Formula  Space group  Case  Theory  Remark  Solution energy without ZPE correction [eV]  Solution energy E_sol with r²SCAN ZPE [eV]
Mo3Si  Pm-3n  interstitial He, most stable site, He taken from He gas  PBEsol on rescaled r2SCAN geometries  not checked against measurements  5.38  5.48